DFT results

1. pristine Al(111), ordered monolayer of the thiol C7H8S (R-SH → RS* + ½ H2, R = benzyl), 4.84 molecules per nm², 2 per cell: BEEF-vdW on rev-vdW-DF2 geometries (remark: not checked against measurements; a thicker slab binds a little more weakly) ΔE_rxn per molecule (vs uncoated surface + gas, negative if favourable) -1.20 eV
2. bare α-Al2O3(1-102) slab, ordered monolayer of the amine C18H39N (R-NH2 → RNH2*, R = octadecyl), 4.11 molecules per nm², 1 per cell: optB88-vdW on rev-vdW-DF2 geometries (remark: not checked against measurements) ΔE_rxn per molecule (vs uncoated surface + gas, negative if favourable) -3.91 eV